Calculated properties

We ran DFT-r2SCAN on Ga3Rh4Mg2 (C2/m, monoclinic) (remark: metallic, and in good metals electrons carry most of the heat) and found that its bulk/shear modulus ratio is 2.03, its longitudinal wave velocity is 5.29 km/s, its transverse elastic wave velocity vt is 2.88 km/s, its mean sound speed is 3.21 km/s, its θ_Debye is 391 K and its κ_min is 1.0 W/m·K.
We ran DFT-r2SCAN on Ag5IrY6 (Cmmm, orthorhombic) and found that its CIELAB lightness is 71, its colour parameter a* is 3, its CIE 1976 b* coordinate is 11 and its C* value in CIELAB color space is 11.